Computed values

* TaSbNbVO10 [Pm, No. 6]: revPBE (remark: doubtful: it includes the strain energy of another functional's geometry) mixing enthalpy with respect to Pm Ta2NbVO10 and Pm Sb2NbVO10 3.020 meV atom⁻¹